Simulation summary

crystal & case & theory & remark & log10 of the equilibrium constant at 25 °C & standard Gibbs energy of reaction at 25 °C [kJ/mol] \\
\hline
the aqueous equilibrium [Hf(OH)4(H2O)2] + C4H7NO4 ⇌ [Hf(C4H6NO4)(OH)3(H2O)2] + H2O & ligand, in any protonation state: L-aspartate & ωB97M-V/SMD//B3LYP-D4 with 12 explicit outer waters & not checked against measurements, and ωB97M-V/SMD's mean absolute error on binding constants is 2.5 log units & 8.2 & -46.8 \\